DFT results

solid Co(tmeda)(hfac)2 (molecular crystal, space group P21/c, Z = 4 in the primitive cell) was studied in rev-vdW-DF2, where its average Co–O bond length equals 2.029 Å, its average Co–N bond length equals 2.171 Å, its smallest intermolecular F–H separation equals 2.38 Å, its min. intermol. F-F dist. equals 2.90 Å and its smallest intermolecular O–H separation equals 2.70 Å.